Calculated properties

The Te-H pair (Te_As–H_i) in zincblende AlAs in F-43m (minimum-energy configuration at every charge state) was studied in DFT-HSE06 (remark: not checked against measurements), where its isotropic principal value of the elastic dipole (positive if it expands the crystal) (charge 0) equals 5.6 eV. Within r²SCAN ΔSCF, an O atom (neighbours In at 2.15 Å (which has 5 O), In at 2.23 Å (5 O), In at 2.29 Å (6 O), In at 2.33 Å (5 O)) in a-In–Ga–Zn–O with cation ratio In:Ga:Zn = 10:1:1 (defect-free, melt-quenched sample 6) (remark: not checked against measurements; a learned potential made the glass) is found to have a core-level O 1s binding-energy shift (relative to its element's mean in the defect-free film) of 0.13 eV. the Cl-substituted Σ5 (210)[001] STGB (Al site) of CsCl-type RuAl (solute coverage 0.84 atoms/nm²) was studied in DFT-r2SCAN, where its shortest Cl-Ru distance equals 2.29 Å, its shortest Cl-Al distance equals 2.73 Å, its Bader charge of the Cl solute equals -0.63 e and its expansion normal to the boundary, relative to the clean one equals 0.01 Å. The reaction Ca-O + NH3 → Ca-NH2 + H-O of one molecule with one Ca-O bond in amorphous CaMgSi2O6 network (one 2.31 Å site chosen for low transition-state and product energies, attacked Ca having 6 O nearest neighbours, leaving O having 1 Si and 2 Ca, at angles of 108° and 132° to the bond) was studied in rev-vdW-DF2 on r²SCAN+rVV10 geometries (remark: barely checked against measurements; a learned potential made the glass; other bonds change too; probably about 0.2 eV too low, to judge by coupled cluster on molecules; the search is unsure in glasses with a metal; includes the molecule's move from another atom, where it may react more easily; the attacked bond doesn't fully break), where its activation barrier (from the molecule's lowest state beside the bond) equals 1.10 eV. Within r²SCAN+rVV10, one In atom on free-standing graphene with a single C vacancy, at 4% biaxial tension (remark: not checked against measurements; assumes that the spin changes freely; leaving the opening costs more) is found to have a barrier to pass through the sheet from where it lands of 1.38 eV. Within DFT-r2SCAN, the Be-vacancy pair (Be_Ga–V_Ga) in zincblende GaAs in F-43m (overall spin moment 3 μB when the defect charge is -1, 2 μB when it is -2, metastable arrangement when it is -1) (remark: the spin is unsure; the pair isn't bound at some charges; such energies were too low in their lab check) is found to have a vertical emission energy if radiative (electron capture at charge -1) of 0.62 eV and a vertical photoionization energy (hole release from charge -1) of 0.34 eV. An ordered monolayer of the amine C12H27N (R-NH2 → RNH2*, R = dodecyl) on pristine (0001) facet of Ti (packing density 5.39 molecules/nm², 2 per supercell) was studied in rev-vdW-DF2 (remark: this kind of calculation missed its lab check; r2SCAN+rVV10's magnetism here may be an artefact; without spin, though the layer may be magnetic), where its monolayer thickness (from the uncoated surface's top atom to the molecules', not counting H) equals 16.4 Å. The Hf-Si pair (Hf_Al–Si_Al) in α-Al2O3 (charge -1, spin 1/2, about C3 symmetry, nucleus: Al with 6 O at 1.78 to 1.99 Å, 3.0 Å from the atom with the most spin, mean of 3 alike) was studied in DD-PBE0 on HSE06 geometries (remark: this charge is never the stable one), where its quadrupole coupling eQVzz/h of ²⁷Al equals -5.62 MHz and its net spin on the atom (in its Voronoi cell) equals 0.002 electrons. interstitial hydrogen in amorphous tin zinc oxide (Sn:Zn = 1:2) (average over sites) was studied in DFT-r2SCAN (remark: a learned potential made the glass; not checked against measurements; leaves out levels buried in the valence band, so may be too shallow; some of its traps are shallow in r2SCAN, and may ionise in a larger cell), where its filled Kohn-Sham defect level relative to the conduction band minimum (charge -1, as a hydroxyl beside two trapped electrons) equals -0.32 eV. Al(CH3)2Cl* dissociating to Al(CH3)2* + Cl* on Al/Ni-terminated NiAl(110) at 3.0 Me-amd/nm² (1.64 nm² cell, Me-amd: N,N'-dimethylacetamidinate) was studied in harmonic transition-state theory on rev-vdW-DF2 (remark: this method missed its lab check on clean surfaces' barriers; may be too fast, as any rise to the separated fragments isn't counted), where its log10 of the forward rate constant in s⁻¹ (200 °C) equals -0.5, its log10 of the forward rate constant in s⁻¹ (300 °C) equals 1.3, its log10 of the forward rate constant in s⁻¹ (400 °C) equals 2.6 and its log10 of the reaction probability per collision from the gas (300 °C, if the layer doesn't block it) equals -11.9. CH3OH adsorbed on Ru(0001) precovered with 2.0 CH2CHCHCH2 per nm² (1.02 nm² cell) was studied in RPBE//rev-vdW-DF2 (remark: the same calculation in rev-vdW-DF2 missed its lab check on clean surfaces; it binds differently on the clean surface), where its change in adsorption energy from the clean surface (positive if weaker) equals 0.29 eV. A Pt atom occupying a Sc lattice site (Pt_Sc) in bixbyite Sc2O3 (24d site, 6-fold O coordination, mean distance 2.12 Å) was studied in r²SCAN with HSE06 band edges (remark: a charge may not be stable), where its zero phonon line (hole capture at charge -1) equals 2.93 eV, its relaxation energy (hole capture at charge -1) equals 1.08 eV, its mean phonon energy (hole capture at charge -1) equals 46 meV, its lower bound on the Huang Rhys factor (hole capture at charge -1) equals 23.5, its classical barrier to nonradiative capture (hole capture at charge -1) equals 0.79 eV and its emission width at 300 K (hole capture at charge -1) equals 0.62 eV. Within DD-PBE0 on r²SCAN geometries, an extra Ag atom in organosilicate glass (SiCOH) with one methyl group to three Si (Fermi level at mid-gap) (remark: not checked against measurements; the glass is a bond-switching model) is found to have a most stable charge state of 1 e. Within DFT-PBEsol, Al randomly substituted for Sc in Sc2Al in P63/mmc (5.9 defects per 100 lattice sites, i.e. 9% of the Sc sublattice) is found to have a typical distance from Al to the nearest Al of 3.17 Å, a typical distance from Al to the nearest Sc of 2.79 Å and a typical distance from Sc to the nearest Sc of 3.08 Å. An O atom (bonded to N, and to Cu of the surface) of intact adsorbed N2O on bare Cu(100) (coverage 0.99 per nm²) was studied in PBEsol ΔSCF on r²SCAN+rVV10 geometries (remark: not checked against measurements; at best metastable, as a reacted form is lower), where its core-level O 1s binding-energy shift (relative to O bonded to N in gaseous N2O, after adding the adsorbate-free surface's work function) equals -6.77 eV. outward migration of Cl at the C54-phase TiSi2(131) surface with mixed Si/Ti termination (axes a < b < c, 1.4 Cl atoms/nm², from its most stable site 2.15 to 4.3 Å deep to that on the surface) was studied in BEEF-vdW on rescaled rev-vdW-DF2 geometries (remark: not checked against measurements; a host atom moved far off its site; metastable, as a structure with a displaced host atom lies over 1 eV lower; the saddle leads to a state with a displaced host atom; not the effective barrier, as the route passes a lower minimum that would trap the atom), where its energy of the saddle point relative to the starting site (without zero-point energy) equals 0.05 eV. An S atom (in SH; bonded to H, and to 3 W of the surface) of the adsorbed product of the step H2S → SH* + H* (H2S dissociates at a bond to H) on W(110), with half a layer of O in threefold hollows (2×1) (coverage 0.88 per nm²) was studied in r²SCAN+rVV10 (remark: the product may have lower forms), where its bond length S-H equals 1.36 Å, its shortest bond length S-W (to the surface) equals 2.48 Å, its longest bond length S-W (to the surface) equals 2.87 Å and its height above the adsorbate-free surface's top heavy atom equals 0.9 Å. Within DFT-r2SCAN, an O atom (bonded to 1 Al at 1.79 Å and 2 Hf at 2.03 to 2.11 Å; bonded to the added Al; 4.4 Å into the amorphous HfO2 from the electrode's outer plane) at Al on Hf's site (2.9 Å into the amorphous HfO2 from the electrode's outer plane) in a stack of amorphous HfO2 layer between (001)-oriented Ti3AlC electrodes (remark: one small model of the interface; includes a wider rearrangement of the stack; the stack's own moments are left out) is found to have a Bader charge of O (ground state) of -1.49 e. Within DFT-PBEsol, polar orthorhombic (Pca21) Hf0.5Zr0.5O2 with Ba on 3.12% of the cation sites and Ta on 6.25% of the cation sites (zero stress, single Zr15Hf14Ta2BaO64 SQS, homogeneous polarization switching via Pbcm, O ions crossing the cation planes) (remark: not checked against measurements) is found to have a switching barrier of 130.7 meV per formula unit, an energy of the reversed state relative to the start, with the dopants left in place of -1.2 meV per formula unit and a spontaneous polarization (half the charge switched along c) of 66.5 μC/cm². Within ωB97X-D3(BJ), the transition structure for formation of NbH2F3 and SiH3F via gas-phase ligand exchange of NbHF4 with SiH4 (reaction path with spin multiplicity 1) is found to have a Nb-F distance (breaking bond) of 2.12 Å, a Nb-F Mayer bond order (breaking bond) of 0.36, a Si-H distance (breaking bond) of 1.72 Å, a Si-H Mayer bond order (breaking bond) of 0.39, a Nb-H distance (forming bond) of 1.84 Å and a Nb-H Mayer bond order (forming bond) of 0.57. An H atom (neighbours Ga at 1.52 Å (which has 3 O); nearest O at 2.26 and 2.76 Å) at interstitial H (charge -1; as H on metal; nearest metals Ga at 1.5 Å, Ga at 2.6 Å, Zn at 2.9 Å, Zn at 3.0 Å and Ga at 3.1 Å) in amorphous Ga-Zn oxide (Ga:Zn = 1:2) was studied in HSE06 on r²SCAN geometries (remark: such values missed their lab check, which had only other elements; a learned potential made the glass; usually not the lowest form at this charge; includes a lasting rearrangement of the glass), where its quadrupole coupling C_Q of ²H equals 0.081 MHz and its field-gradient asymmetry η equals 0.10. gaseous Mo(iPr)Cl5 (name: pentachloro(isopropyl)molybdenum) was studied in binary-encounter-Bethe (BEB) theory on G0W0 levels//ωB97X-D3(BJ) (remark: not checked against measurements), where its electron-impact ionization rate coefficient (Maxwellian electrons, kT = 2 eV) equals 7.9e-16 m³/s, its electron-impact ionization rate coefficient (Maxwellian electrons, kT = 3 eV) equals 6.8e-15 m³/s, its electron-impact ionization rate coefficient (Maxwellian electrons, kT = 5 eV) equals 4.5e-14 m³/s and its electron-impact ionization rate coefficient (Maxwellian electrons, kT = 10 eV) equals 2.3e-13 m³/s. Within DFT-r2SCAN, silicon-doped cubic BN (space group F-43m), 6.25% B-site substitution, 5.3×10²¹ cm⁻³ (neutral dopants in a periodic supercell, undoped r2SCAN lattice parameters, without SOC) (remark: the same calculation in HSE06 missed its lab check) is found to have an optical effective mass (undoped host with as many electrons in rigid bands) of 0.481 m_e and a unscreened plasma energy (undoped host with as many electrons in rigid bands) of 3.90 eV. a coherent rutile TiO2/SiO2 multilayer with periodic (101) stacking (3/1 cation-plane stacking, zero stress, P21/c symmetry) was studied in r²SCAN+rVV10 (remark: not checked against measurements), where its mean bond length of Ti equals 1.941 Å, its shortest bond of Ti equals 1.858 Å, its effective coordination number of Ti equals 5.9, its largest displacement of Ti from its ideal site equals 0.17 Å, its mean bond length of Si equals 1.805 Å and its shortest bond of Si equals 1.733 Å. an isolated Ir adatom on a 1T-HfS2 monolayer was studied in transition-state theory on HSE06//r²SCAN+rVV10 (remark: the same calculation in r2SCAN+rVV10 missed its lab check on barriers; the prefactor is assumed, and may be tenfold off), where its rate per path of hopping in the easiest direction (25 °C) equals 58000 s⁻¹, its rate per path of hopping in the easiest direction (100 °C) equals 3e+06 s⁻¹, its rate per path of hopping in the easiest direction (250 °C) equals 2.9e+08 s⁻¹ and its rate per path of hopping in the easiest direction (400 °C) equals 3.9e+09 s⁻¹. Within ωB97X-D3(BJ), the gas-phase ligand exchange MoO2(acac)2 + Zn(C2H5)2 → MoO2(C2H5)(acac) + Zn(C2H5)(acac) (acac: acetylacetonate) is found to have a reaction entropy at 298 K and 1 bar of 17.0 J/(mol K) and a zero-point contribution to the reaction enthalpy of 1.0 kJ/mol. The ligand transfer F* + SiBr4 → Br* + SiFBr3, which hands Br to a top In atom (originally bonded to 3 O and 3 F) on fluorinated bixbyite In2O3(111) with 3.4 F/nm² (cell area 1.78 nm²) was studied in r²SCAN+rVV10 (remark: not checked against measurements; the reagent may bind far more strongly at the surface's O), where its adsorption energy before reaction (negative if bound) equals -1.01 eV. Within rev-vdW-DF2, CH3CH(CH3)OH adsorbed on Rh(111) precovered with 1.9 (Cp) per nm² (1.57 nm² cell) is found to have a net Bader charge on the adsorbate of -0.01 e, a work function change on adsorption of -0.24 eV and a highest harmonic wavenumber of the adsorbate of 3359 cm-1. Within HISS, Tc on Al's site in wurtzite AlN in P63mc (net spin 1 μB at charge +1 and 0 μB at charge 0) (remark: such values missed their lab check) is found to have a vertical emission energy if radiative (electron capture at charge +1) of 2.67 eV, a vertical photoionization energy (electron release from charge 0) of 4.15 eV, a vertical emission energy if radiative (hole capture at charge 0) of 2.47 eV and a vertical photoionization energy (hole release from charge +1) of 3.95 eV. Ni-segregated Ru(0001)/3C-SiC(111) coincidence interface, Si-terminated (most favorable segregation site, 1 solute per 0.76 nm², supercell with 4:3 surface cells, rotation angle 30°, in-plane strains in SiC of 1.4% and 1.4%) was studied in DFT-r2SCAN (remark: an idealized interface, with no sites tried inside the SiC), where its shortest Ni-Si distance from the solute equals 2.37 Å, its shortest Ni-Ru distance from the solute equals 2.57 Å, its Bader charge of the Ni solute equals -0.13 e, its Hirshfeld magnetic moment of the Ni solute equals 0.00 μB and its Voronoi volume of the Ni solute equals 14.0 Å³. Within RPBE, BaF2 in Fm-3m (fluorite structure, uniaxial tension along [111], all other stress components relaxed) (remark: not checked against measurements) is found to have an engineering tensile strain at the peak stress of 12.5 %. Within r²SCAN+rVV10, a loss peak (mostly the symmetric N-H stretch of NH2 bonded to two Hf) in the infrared difference spectrum (after less before, reacting groups only, field normal to the surface, 20 cm-1 line width) of the step N-H* + MoO2Cl2 → N-MoO2Cl* + HCl on aminated monoclinic HfO2(001) with 3.8 bridging NH2 and 3.8 bridging OH per square nanometre (simulation cell of 1.1 nm²) (remark: not checked against measurements; the product may have lower forms) is found to have an infrared intensity lost (per cell, as that of one line of the same height) of 2.0 km/mol.